Computed values

Task: estimate the transition-state theory on optB88-vdW//r²SCAN+rVV10 result for the reaction MoCl5 → MoCl4* + Cl* at a full inhibitor layer of benzoic acid (bound by PhCOOH → C7H5O2* + ½ H2; 5.6 per nm²), less one molecule per cell, on bare TiN(100) (1.78 nm² cell, gas at 10 Pa) (remark: not checked against measurements; each molecule is taken to wait as the bound ion; from a constrained structure, not a true saddle; the adsorbed precursor is ionized, so this holds only at about one per cell; the top may be a constrained point on the way into the layer; with estimated vibrations).
Answer: base-10 logarithm of the per-site net rate in s⁻¹ at 250 °C, assuming no competing reactions -20.8, base-10 logarithm of the per-site net rate in s⁻¹ at 400 °C, assuming no competing reactions -14.0 and base-10 logarithm of the per-site net rate in s⁻¹ at 550 °C, assuming no competing reactions -11.5

Q: What does transition-state theory on optB88-vdW//r²SCAN+rVV10 give for the reaction AlEt3 → AlEt2* + Et* (AlEt3 = triethylaluminium) at a full inhibitor layer of butanethiol (bound by BuSH → C4H9S* + ½ H2; 6.1 per nm²) on clean W(110) (lateral cell area 1.48 nm², under 10 Pa of gas) (remark: not checked against measurements; from a constrained structure, not a true saddle; the final products' energy is unknown; with estimated vibrations)?
A: The base-10 logarithm of the per-site net rate in s⁻¹ at 150 °C, assuming no competing reactions is -59.4, the base-10 logarithm of the per-site net rate in s⁻¹ at 250 °C, assuming no competing reactions is -48.7 and the base-10 logarithm of the per-site net rate in s⁻¹ at 350 °C, assuming no competing reactions is -41.4.

Q: What does transition-state theory on r²SCAN+rVV10 give for the reaction O-[C3H9Si]* + NiCp2 → O-Ni(C5H5)* + [C3H9Si]C5H5 (NiCp2 = bis(cyclopentadienyl)nickel) at a full inhibitor layer of (dimethylamino)trimethylsilane (bound by SiMe3(NMe2) + H* → SiC3H9* + C2H7N; 2.8 per nm²), less one molecule per cell, on amorphous SiO2 with 4.1 OH/nm² (lateral cell area 1.45 nm², under 10 Pa of gas) (remark: not checked against measurements; a higher saddle may lie on the way; an unconfirmed saddle; includes a rearrangement of the surface; one patch of a glass that a learned potential made; the slab has a lower form; with estimated vibrations)?
A: The base-10 logarithm of the per-site net rate in s⁻¹ at 150 °C, assuming no competing reactions is -33.1, the base-10 logarithm of the per-site net rate in s⁻¹ at 250 °C, assuming no competing reactions is -26.8 and the base-10 logarithm of the per-site net rate in s⁻¹ at 350 °C, assuming no competing reactions is -22.6.

Task: estimate the transition-state theory on r²SCAN+rVV10 result for the reaction O-[C4H12NSi]* + Hf(NEtMe)4 → O-Hf(NEtMe)3* + [C4H12NSi]NEtMe (Hf(NEtMe)4 = tetrakis(ethylmethylamido)hafnium) at a full inhibitor layer of bis(dimethylamino)dimethylsilane (bound by SiMe2(NMe2)2 + H* → SiC4H12N* + C2H7N; 1.7 per nm²) on amorphous HfO2 with 6.7 OH per nm² (1.19 nm² cell, gas at 10 Pa) (remark: not checked against measurements; a higher saddle may lie on the way; from a constrained structure, not a true saddle; one patch of a glass that a learned potential made; other bonds change too; the true top may be higher; with estimated vibrations).
Answer: base-10 logarithm of the per-site net rate in s⁻¹ at 150 °C, assuming no competing reactions -16.8, base-10 logarithm of the per-site net rate in s⁻¹ at 250 °C, assuming no competing reactions -14.6 and base-10 logarithm of the per-site net rate in s⁻¹ at 350 °C, assuming no competing reactions -13.2